LaCu2GeN (Cmcm)
functional: DFT (r2SCAN)
states at the Fermi level: 0.35 per eV per atom